{"formula": "InGa2Al2As5", "sg": "Cm", "case": "+2% uniaxial strain along [010]", "xc": "PET-OMAD-S (machine-learned potential)", "energy relative to the unstrained cell [meV/atom]": 2.448, "uniaxial stress, positive in tension [GPa]": 1.662}
{"formula": "monoclinic ZrTi₃Mo₄Si₈", "sg": "No. 5", "case": "ε_[100] = -1.5%, uniaxial", "xc": "MACE-MPA-0 (machine-learned potential)", "remark": "doubtful: it relaxed to a cell whose proportions differ from the given one's by over 8%", "energy relative to the unstrained cell [meV/atom]": 0.753, "uniaxial stress, positive in tension [GPa]": -1.000}